Computed values

crystal & symmetry & theory & net moment [μB per atom] \\
\hline
Na2UTe2O10 & C2/m & r2SCAN+rVV10 & 0.00 \\